| Formula | Space group | Functional | Result |
|---|---|---|---|
| Ru3As2 | P-1 | r2SCAN+rVV10 | cell volume per atom 14.9 Å³ per atom |
| AgTiVO$_{5}$ | Pna2$_{1}$ | r2SCAN | mass per unit volume 4.28 g/cm³; energy above the convex hull of competing phases 45 meV atom⁻¹; cohesive energy 5.66 eV/atom |